Calculated properties

Ni on Pt's site in free-standing monolayer 1T-PtSe2 by rev-vdW-DF2 (remark: a lower bound, as the guest's own compounds aren't counted; not checked against measurements) → formation energy in charge state 0, Pt-rich conditions, with Ni in equilibrium with fcc Ni 0.49 eV, formation energy in charge state 0, Se-rich conditions, with Ni in equilibrium with fcc Ni -0.38 eV
vanadium atom replacing one tungsten atom in a freestanding 2H-phase WS2 monolayer biaxially stretched by 2% by r2SCAN+rVV10 (remark: a lower bound, as the guest's own compounds aren't counted; not checked against measurements) → formation energy in charge state 0, W-rich conditions, with V in equilibrium with bcc V -0.19 eV, formation energy in charge state 0, S-rich conditions, with V in equilibrium with bcc V -2.70 eV
Ti_Mo in free-standing monolayer 2H-MoSe2 by r2SCAN+rVV10 (remark: not checked against measurements) → ΔH_f(q = 0) vs hcp Ti and bcc Mo -0.44 eV
freestanding 2H-phase WSe2 monolayer with one Se atom replaced by N under 2% in-plane biaxial tension by HSE06 (remark: not checked against measurements) → formation energy for charge state q = 0, with μ_Se from solid Se and the other species referenced to N2 gas 1.80 eV
In_Ge point defect in unsupported puckered 2D GeSe by HSE06 (remark: a lower bound, as the guest's own compounds aren't counted; not checked against measurements) → E_form (neutral, Ge-rich, solid In reservoir) 0.00 eV, E_form (neutral, Se-rich, solid In reservoir) -0.36 eV
Hf_Ti in free-standing monolayer TiS3 by rev-vdW-DF2 (remark: a lower bound, as the guest's own compounds aren't counted; not checked against measurements) → E_form (neutral, Ti-rich, hcp Hf reservoir) -0.68 eV, E_form (neutral, S-rich, hcp Hf reservoir) -4.84 eV
interstitial Sn inside the layer in free-standing monolayer 1T-SnS2 by rev-vdW-DF2 (remark: the same atoms are lower as another defect; not checked against measurements) → formation energy in the 0 charge state from α-Sn 1.57 eV, defect formation energy in the neutral charge state, Sn-rich limit 1.57 eV, defect formation energy in the neutral charge state, S-rich limit 2.68 eV
S-site Te in free-standing 1T-ZrS2 single layer by r2SCAN+rVV10 (remark: a lower bound, as the guest's own compounds aren't counted; not checked against measurements) → E_form (neutral, Zr-rich, solid Te reservoir) -1.40 eV, E_form (neutral, S-rich, solid Te reservoir) 1.20 eV
Ge_Ga in free-standing monolayer GaTe by r2SCAN+rVV10 (remark: not checked against measurements) → formation energy when neutral (from diamond-structure Ge and solid Ga) 1.59 eV
single Au atom adsorbed on a free-standing β-arsenene monolayer by HSE06 (remark: not checked against measurements) → E^f[D^0] with fcc Au as the Au reservoir 1.77 eV
substitutional N at one S site next to a vacant S site in the same S plane of freestanding single-layer 2H-MoS2 by r2SCAN+rVV10 (remark: not checked against measurements) → ΔH_f of the neutral defect from N2 gas and α-S 4.75 eV
an adatom of K on free-standing monolayer 1T-PtS2 by HSE06 (remark: a hybrid suits the metal reservoir poorly; not checked against measurements) → defect formation energy in the neutral charge state, with the K chemical potential set by bcc K -1.19 eV